We ran GW (G0W0@PBE) on trigonal Te (P3221, #154) and found that its theoretical band gap is 0.42 eV. In the lab, it shows a band gap of 0.33 eV (0 K).
When YLaAl2O6 (P-3m1) (on the lattice of YLuAl2O6) is calculated with DFT (LDA) (remark: doubtful), the conduction-band effective mass is 0.43 m0.
When Fe5Si3 (P63/mcm) is calculated with RPBE, the magnetic moment per atom is 1.03 Bohr magnetons per atom. As measured, it has a saturation moment per atom of 0.606 μB (D8_8 (Mn5Si3 type), 0 K).
When Sn5Ge3O8 (Imm2, #44) (+2.25% biaxial strain in (001), no Poisson relaxation) is calculated with HSE06@PBE, the theoretical direct gap Eg,dir is 1.538 eV.